Within DFT-r2SCAN, Mg3Pt3SnGe2 (I-4m2) is found to have a calculated energy gap of 0.00 eV.
Within DFT-HSE06, GaOCl (Pca21) is found to have a calculated energy gap of 4.37 eV.
Within DFT-PBE, WRePt₂ (P4/mmm) is found to have a calculated energy gap of 0.00 eV.
MgCl2 (Pnma) was studied in r2SCAN+rVV10, where its calculated energy gap equals 6.19 eV. As measured, MgCl2 (R-3m) has a band gap of 9.2 eV.
cubic Na3PSe4 (I-43m) was studied in DD-r2SCANH with spin-orbit coupling, where its calculated energy gap equals 2.73 eV.
Within DFT-r2SCAN, TaNiH (Cmc2₁) is found to have a calculated energy gap of 0.00 eV.
Within DFT-r2SCAN, TaZn2 (Fd-3m) is found to have a calculated energy gap of 0.00 eV.
NaMgP (P4/nmm) was studied in DFT-HSE06, where its calculated energy gap equals 2.43 eV.
Within DFT-HSE06, Ba(SCN)₂ (barium thiocyanate) (Pmn2₁) is found to have a calculated energy gap of 4.65 eV.
K2VO2F3 (Pnma) was studied in DFT-HSE06, where its calculated energy gap equals 4.79 eV.
LiIr₂Ga (Fm3̄m) was studied in DFT-PBEsol, where its calculated energy gap equals 0.00 eV.
Within DFT-HSE06, spinel cadmium aluminate is found to have a calculated energy gap of 4.48 eV.